First-principles data

| formula | case | method | remark | result |
|---|---|---|---|---|
| nitrogen vacancy with an added chlorine atom near the interface of Al2SiO5 deposited on GaN(0001) | Al2SiO5/GaN interface 1, gallium-polar (0001) orientation of the GaN, 1.5 Å into the GaN | r²SCAN | one site in one model; the defect moves or rebonds away from this site; includes a wider rearrangement of the stack; not checked against measurements | passivation reaction energy (negative if exothermic) exchanging atoms with Cl2 molecules (Fermi level at mid-gap of GaN) 0.06 eV; passivation reaction energy (negative if exothermic) from HCl, releasing 1/2 H2 (Fermi level at mid-gap of GaN) 1.03 eV |
| •In≡P2O dangling bond with an added Cl, near the Al2O3/InP(001) interface with In termination | 0.4 Å below interface 1 on the InP side, top Al2O3/cation-terminated InP(001) interface | HSE06 | one site in one model; includes a wider rearrangement of the stack; the site was built around H, so may be tight; a lower structure may be missing; the passivant also bonds to other atoms; not checked against measurements | passivation reaction energy (negative if exothermic) exchanging atoms with Cl2 molecules (Fermi level at mid-gap of InP) -1.95 eV; passivation reaction energy (negative if exothermic) from HCl, releasing 1/2 H2 (Fermi level at mid-gap of InP) -0.97 eV |
| a Ge dangling bond (backed by three O) with added Cl near the interface of GeO2 on Ge(001) | 3.6 Å into the amorphous GeO2 from interface 2 | r²SCAN | one site in one model; a nearby site is lower; a lower state of another sort isn't counted; the site was built around H, so may be tight; a lower structure may be missing; not checked against measurements | passivation reaction energy (negative if exothermic) exchanging atoms with Cl2 molecules (Fermi level at mid-gap of Ge) -2.18 eV; passivation reaction energy (negative if exothermic) from HCl, releasing 1/2 H2 (Fermi level at mid-gap of Ge) -1.22 eV |
| •Si≡C3 center with Cl added close to the SiO2/4H-SiC{0001} interface of model 2 | 0.8 Å inside 4H-SiC from interface 1, SiO2/4H-SiC on the (0001) Si face | r²SCAN | one site in one model; the site was built around H, so may be tight; a lower structure may be missing; not checked against measurements | passivation reaction energy (negative if exothermic) exchanging atoms with Cl2 molecules (Fermi level at mid-gap of 4H-SiC) -1.47 eV; passivation reaction energy (negative if exothermic) from HCl, releasing 1/2 H2 (Fermi level at mid-gap of 4H-SiC) -0.50 eV |